{"compound": "bixbyite In2O3", "space_group": "Ia-3", "system": "S on O's site, neutral, 1e20 defects/cm³", "method": "r²SCAN + T-matrix and Boltzmann transport", "remark": "this method missed its lab check", "phonon thermal conductivity at 300 K with the defect's mass mismatch but unchanged force constants [W m-1 K-1]": 13.4, "lattice thermal conductivity κL at 300 K including only the force-constant perturbation of the defect [W m-1 K-1]": 12.2}
{"compound": "a-In–Ga–Zn–O with cation ratio In:Ga:Zn = 2:1:1", "system": "O atom (bonded to 1 In, 1 Ga and 1 Zn; 3.11 Å from the defect) at interstitial H (charge -1; as H on metal; nearest metals In at 1.8 Å, In at 2.3 Å, Zn at 2.4 Å, Zn at 3.0 Å and Zn at 3.1 Å)", "method": "LAK on r²SCAN geometries", "remark": "such values missed their lab check; a learned potential made the glass; usually not the lowest form at this charge", "¹⁷O QCC (C_Q) [MHz]": 4.38}
{"compound": "0.25 ML O(hcp)/Ru(0001)-(2×2)", "system": "C atom (in C5O5W; bonded to O and W; one of 3 alike) of reacted W(CO)6 (split into C5O5W (on Ru) and CO (on Ru)), coverage 0.99 × 10¹⁴ cm⁻²", "method": "r²SCAN+rVV10", "remark": "other products may be lower", "interatomic distance between bonded C and O atoms [Å]": 1.14, "interatomic distance between bonded C and W atoms [Å]": 2.07, "perpendicular height above the outermost heavy atom of the adsorbate-free substrate [Å]": 2.4}
{"compound": "alpha-Al2O3", "system": "germanium replacing aluminum neighboring an interstitial hydrogen atom, charge 0, C3 symmetry, local vibrational mode: the 2nd highest of 2, a bend or wag of H across its bond to Ge, 2-fold degenerate", "method": "r2SCAN", "fraction of the mode's kinetic energy localized on the defect's H atom": 0.92}
{"compound": "Mo in fcc Rh at the Σ = 11 symmetric tilt boundary, GB plane (113), rotation axis [1-10]", "system": "solute concentration at the boundary of 1 atom/0.84 nm²", "method": "RPBE", "remark": "the same calculation in r2SCAN missed its lab check", "impurity segregation energy from substitutional solution in bulk rhodium, energetically most favourable site (negative if bound) [eV]": -0.01}
{"compound": "H-covered 4H-SiC(0001) with bilayer steps, apart from the reacting sites", "system": "reaction CH3* → CH2* + H* (decomposition of an adsorbed fragment; the group's H moves to a surface C atom that is two bonds from its site) at two neighbouring atoms of a step's edge (C-CH3 and bare C), 2.62 nm² simulation cell", "method": "transition-state theory on rev-vdW-DF2//r²SCAN+rVV10", "remark": "r2SCAN+rVV10 missed its lab check on barriers", "lg(k/s⁻¹) at 1100 °C": 8.8, "lg(k/s⁻¹) at 1350 °C": 9.4, "lg(k/s⁻¹) at 1600 °C": 9.9}
{"compound": "gas-phase reaction Ni(EtCp)2 + H2O → Ni(EtCp)(OH) + EtCpH", "method": "PBE0-D3(BJ)", "remark": "not checked against measurements", "ΔH_298K for the reaction [kJ mol⁻¹]": 94.6, "reaction entropy at 298 K and 1 bar [J/(mol K)]": 51}
{"compound": "hafnon (HfO4Si)", "system": "boron replacing hafnium", "method": "r2SCAN", "nearest-neighbor B-O distance (charge state -1) [Å]": 1.38, "off-center displacement of B (charge state -1) [Å]": 1.41}